{"compound": "clean W(110) surface after uptake of 7.1 Br atoms/nm²", "system": "0.85 nm² cell", "method": "rev-vdW-DF2//r2SCAN+rVV10", "remark": "r2SCAN+rVV10 missed its lab check on level shifts", "work function [eV]": 4.33, "Δφ vs. the unmodified surface [eV]": -0.67}
{"compound": "Ni-adatom defect on free-standing monolayer PdS₂ in the pentagonal phase", "method": "dielectric-dependent range-separated hybrid r2SCAN", "remark": "such values missed their lab check", "(0/+) thermodynamic transition level above the valence band edge [eV]": -0.02, "(0/+) thermodynamic transition level below the conduction band edge [eV]": 2.77, "absolute (+1/0) transition level (vacuum level = 0) [eV]": -6.55, "(−/0) thermodynamic transition level above the valence band edge [eV]": 2.18, "(−/0) thermodynamic transition level below the conduction band edge [eV]": 0.58, "absolute (0/-1) transition level (vacuum level = 0) [eV]": -4.35}
{"compound": "CoSi₂", "space_group": "Fm3̄m, #225", "system": "(111) cleavage through a layer of substitutional Ru on Co sites, fluorite-type structure, 2.05 Ru per nm² or 1 per 4 primitive cells of the plane, neutral cell, cut between atomic planes 1.53 Å apart, with Si outermost on both sides, with Ru on the relaxed surface after cleaving", "method": "r²SCAN", "WF (of the face with Ru) [eV]": 5.1}
{"compound": "rutile SnO₂", "system": "manganese interstitial migration, path: the lowest for long-range travel along one line, charge +2", "method": "r²SCAN", "remark": "the supercell may bias an open shell's anisotropy; not checked against measurements", "lowest eigenvalue of the saddle-point elastic dipole tensor relative to the orientation-averaged ground state (positive for lattice expansion) [eV]": -0.8, "second-largest eigenvalue of the migration dipole tensor P_sad − ⟨Pgs⟩, ground state averaged over its orientations, positive sign for dilation [eV]": -0.4, "ΔP_max, largest principal elastic dipole of the transition state after subtracting the orientation-averaged ground-state dipole (positive for dilatation of the crystal) [eV]": -0.4}
{"compound": "hydroxylated hexagonal-phase La₂O₃ (0001) (OH coverage = 10.0 nm⁻²)", "system": "reaction O-Zr(NEtMe)3* + H2O → O-Zr(NEtMe)2(OH)* + HNEtMe (co-reactant's ligand exchange; following O-H* + Zr(NEtMe)4 → O-Zr(NEtMe)3* + HNEtMe; the grafted Zr is bonded to one O and one OH of the surface), 1.20 nm² cell", "method": "rev-vdW-DF2//r2SCAN+rVV10", "remark": "not checked against measurements", "E_ads of the unreacted molecule (negative = bound) [eV]": -0.78, "energy of the separated products relative to the separated reactants [eV]": -0.21, "energy of the adsorbed products relative to the separated reactants, before desorption [eV]": -1.29, "E_des of the gaseous product [eV]": 1.08}
{"compound": "α-quartz SiO2", "space_group": "P3221", "system": "Ge on Si's site next to interstitial H, net spin 1 μB at charge 0 and 0 μB at charge -1", "method": "r²SCAN", "remark": "it has rearranged away from the named sites; one charge is never the lowest (negative U); from an extrapolated curve; such barriers missed their lab check, and real ones can be far lower", "classical hole capture barrier at charge -1 from the configuration coordinate diagram [eV]": 1.73}
{"compound": "an O vacancy with added 2 H near the interface of amorphous Al2O3 on β-Ga2O3(-201)", "system": "0.7 Å into the amorphous Al2O3 from interface 2", "method": "HSE", "remark": "one site in one model; a lower structure may be missing; the passivant doesn't stay bonded at the defect; its depth differs with its charge; not checked against measurements", "binding energy (positive if bound) relative to 2 separate atoms of interstitial H 4.3 Å into the β-Ga2O3 (Fermi level at the VBM of β-Ga2O3) [eV]": 0.11, "binding energy (positive if bound) relative to 2 separate atoms of interstitial H 4.3 Å into the β-Ga2O3 (Fermi level at mid-gap of β-Ga2O3) [eV]": 0.11}
{"compound": "HCOOH on the (321) surface of molybdenum precovered with 3.6 N(CH₃)₂ species per nm²", "system": "1.11 nm² cell", "method": "rev-vdW-DF2", "minimum adsorbate–surface O–Mo distance [angstrom]": 2.16, "minimum adsorbate–surface C–Mo distance [angstrom]": 2.21, "maximum O–C bond distance in the adsorbate [angstrom]": 1.52, "intramolecular C–H bond length of the adsorbed species [angstrom]": 1.11, "intramolecular O–H bond length of the adsorbed species [angstrom]": 0.99}
{"compound": "Cu₂Al₃", "space_group": "P3̄m1, #164", "system": "unsupported Ø 0.86 nm nanowire with [0001] axial orientation, made, 20 atoms per repeat, as Al12Cu8", "method": "RPBE on rescaled r2SCAN geometries", "remark": "this method missed its lab check on elements' work functions", "work function [eV]": 4.45}
{"compound": "4H-SiC", "system": "beryllium on the carbon site (Be_C), 4H polytype, charge -1, spin 1/2, on the quasi-cubic site of C, about Cs symmetry, nucleus: Si with 3 C at 1.90 to 1.91 Å and 1 Be at 1.97 Å, 1.97 Å from the atom with the most spin, mean of 2 alike", "method": "PBEsol on HSE06 geometries", "remark": "the isotropic part lacks core polarization", "isotropic ²⁹Si hyperfine parameter A_iso [MHz]": 19.4, "anisotropic HF interaction constant b for ²⁹Si (defined by A∥ = a + 2b) [MHz]": 0.45}
{"compound": "interstitial Rh in amorphous BN with sp²-hybridized bonding", "system": "mean over cells' lowest sites", "method": "r²SCAN", "remark": "not checked against measurements; the glass is a bond-switching model; the guest binds to a flaw of the glass in some cells; inside a band", "(+/2+) thermodynamic transition level above the valence band edge [eV]": -0.39}
{"compound": "(001) facet of monoclinic-phase HfO₂, fluorinated to 7.6 bridging F per nm²", "system": "C atom (bonded to 2 H, O and C) of intact adsorbed EtOH, coverage 0.95 per nm²", "method": "r2SCAN on r2SCAN+rVV10 geometries", "remark": "one of several forms of this termination; the surface is metastable, as it has a lower form", "initial-state Bader charge of C (no core hole) [e]": 0.38, "final-state Bader charge of C, including the core-hole charge [e]": -0.61, "Bader electron gain ΔN of the adsorbate in response to core ionization (overestimates the transferred charge)": 0.12}
{"compound": "Si-I", "system": "tellurium–germanium complex (Te_Si–Ge_Si), charge +1, spin 1/2, about C3v symmetry, nucleus: Si with 4 Si at 2.35 to 2.36 Å, 3.61 Å from the atom with the most spin, mean of 3 alike", "method": "DD-PBE0 on HSE06 geometries", "remark": "probably depends on the cell's size; sensitive to the k-mesh", "∫(ρ↑ − ρ↓) dV over the atom's Voronoi cell [electrons]": 0.008}
{"compound": "gas-phase TS for protolytic formation of Al(CH₃)(NH₂)₂ from Al(CH₃)₂(NH₂) and NH₃ with release of CH₄", "system": "singlet path", "method": "ωB97X-D3(BJ)", "Al-C distance (breaking bond) [angstrom]": 2.18, "MBO(Al–C) for the breaking bond": 0.59, "H-N distance (breaking bond) [angstrom]": 1.32, "MBO(H–N) for the breaking bond": 0.41, "Al···N separation in the nascent bond [angstrom]": 1.92, "MBO(Al···N) for the bond being formed": 0.68}
{"compound": "V_O + N near the interface of a-ZrO₂ on a-SiO₂", "system": "0.3 Å into the amorphous ZrO2 from interface 1", "method": "HISS", "remark": "one site in one model; the same calculation in HSE06 missed its lab check", "(+1/-1) charge transition level above the a-ZrO₂ VBM [eV]": 2.27}
{"compound": "reaction Ru(C2H5)Cp(CO)2* → RuCp(CO)2* + C2H5* on Ru(10-15) precovered with 8.9 NH per nm²", "system": "1.69 nm² cell", "method": "rev-vdW-DF2", "remark": "this method missed its lab check on clean surfaces' barriers; it binds differently on the clean surface", "difference in gas-referenced transition-state energy between the covered and clean surfaces (covered − clean) [eV]": 2.43}